DFT results

Crystal; Space group; Case; Method; Remark; Result
PdPtTi6; Pm-3; -; HSE06; -; electronic density of states near the Fermi level (within about 0.2 eV) 0.800 states/eV per atom
Mo3W4; R-3m; -; r2SCAN; -; electronic density of states near the Fermi level (within about 0.2 eV) 0.462 states/eV per atom
Ag2NiCu; P4/mmm; -; r2SCAN+rVV10; -; "electronic density of states near the Fermi level (within about 0.2 eV) 0.514 states/eV per atom; mean Fermi velocity ⟨v_F⟩ 5.672 10⁵ m/s"
Zr2N2Te; P63/mmc; -; r2SCAN-L; -; electronic density of states near the Fermi level (within about 0.2 eV) 0.091 states/eV per atom
Ba4AuGa; P4/mmm; -; r2SCAN+SOC; doubtful; electronic density of states near the Fermi level (within about 0.2 eV) 1.030 states/eV per atom
ZrHf2C2N; I4mm; -; PBEsol; -; "electronic density of states near the Fermi level (within about 0.2 eV) 0.211 states/eV per atom; Hill shear modulus 195.9 GPa; Young's modulus E in the Hill approximation 468.6 GPa; elastic modulus C11 507.5 GPa; elastic modulus C12 155.1 GPa; elastic modulus C13 108.1 GPa"
AlTaSi; Fdd2; -; optB88-vdW; -; electronic density of states near the Fermi level (within about 0.2 eV) 0.309 states/eV per atom
niobium disilicide; Cmcm; -; MS0; -; electronic density of states near the Fermi level (within about 0.2 eV) 0.379 states/eV per atom
CaNi3ZnAl; P2/m; -1.5% uniaxial strain along [100], other dimensions held; r2SCAN+rVV10; -; "electronic density of states near the Fermi level (within about 0.2 eV) 0.530 states/eV per atom; energy relative to the unstrained structure 2.012 meV per atom; longitudinal stress in uniaxial tension (+) or compression (−) -3.018 GPa"
Cu4NiCa; P-6m2; -; PBEsol; -; "electronic density of states near the Fermi level (within about 0.2 eV) 0.361 states/eV per atom; Hill shear modulus 55.69 GPa; Young's modulus E in the Hill approximation 144.0 GPa; elastic modulus C11 174.4 GPa; elastic modulus C12 73.95 GPa; elastic modulus C13 81.62 GPa"
PbSnSr2Si; Pm; under biaxial strain of -2.4% in the (010) plane; r2SCAN; -; "electronic density of states near the Fermi level (within about 0.2 eV) 0.304 states/eV per atom; energy relative to the unstrained structure 10.70 meV per atom; ⟨σ_∥⟩ (tension positive) -2.379 GPa"
Re2S2SeTe; P3m1; -; TM; -; electronic density of states near the Fermi level (within about 0.2 eV) 0.702 states/eV per atom
ordered Zr0.5Ti0.5Au4; P4/m; -; N12; doubtful; electronic density of states near the Fermi level (within about 0.2 eV) 0.576 states/eV per atom
Al2MgGe2; P-3m1; -; rev-vdW-DF2; -; electronic density of states near the Fermi level (within about 0.2 eV) 0.206 states/eV per atom
NbTaW2Si2; Fmm2; -; MS-B86bl; -; electronic density of states near the Fermi level (within about 0.2 eV) 0.743 states/eV per atom
Zr2InAl; P4/mmm; -0.5% biaxial strain in the (100) plane; TASK; -; "electronic density of states near the Fermi level (within about 0.2 eV) 0.573 states/eV per atom; mean Fermi velocity ⟨v_F⟩ 4.631 10⁵ m/s"